Calculated properties

PBEsol gives polar orthorhombic (Pca21) Hf0.5Zr0.5O2 with uncompensated vacancies on 1.56% of the O sites (clamped to the polar phase's (001) plane at +2% biaxial strain, in its own lowest orientation, one quasi-random Hf16Zr16O63 cell) (remark: not checked against measurements) a calculated band gap (counting any defect levels) of 1.34 eV.
LDA gives AlN, layered hexagonal, buckling suppressed by constraint, cation-site dopants Sr (8.33%) and Sn (8.33%) (fully relaxed, single Al40Sr4Sn4N48 SQS) (remark: the same calculation in HSE06 missed its lab check) a calculated band gap (counting any defect levels) of 1.87 eV.
HSE06 on r2SCAN+rVV10 geometries predicts that layered hexagonal (held flat) BeO with Mg on 16.7% of the cation sites (stress-free, one quasi-random Be40Mg8O48 cell) (remark: this method missed its lab check) has a calculated band gap (counting any defect levels) of 6.98 eV.
HSE06 on r2SCAN+rVV10 geometries gives polar Pca2₁ HfO2 containing Ho on 6.25% of cation sites together with compensating O-site vacancies on 1.56% of O sites (stress-free, single Hf30Ho2O63 special quasirandom structure, lowest-barrier path found without constraints for polarization reversal in 32 formula units) (remark: 4f levels left out) a calculated band gap (at the transition state) of 4.88 eV.